Simulation summary

Compound & Symmetry & Functional & Hole effective mass (harmonic mean over directions) [m_0] & G_VRH [GPa] & Isotropic Young's modulus in the Voigt–Reuss–Hill (VRH) scheme [GPa] & c11 [GPa] & c12 [GPa] \\
\hline
rhombohedral RbSbTe2 & R3m, No. 160 & DFT-PBEsol & 0.980 & 14.89 & 37.97 & 46.15 & 18.29 \\